At the r2SCAN+rVV10 level, Si2Cl6 on a free-standing WSe2 monolayer (molecular adsorbate, areal density 0.66 nm⁻²) shows a closest-contact distance between adsorbate Cl and surface Se atoms not bonded to each other of 3.81 Å, a largest Si-Si bond length change, adsorbed minus free molecule of 0.032 Å and a largest change in Si-Cl bond length on adsorption of 0.002 Å.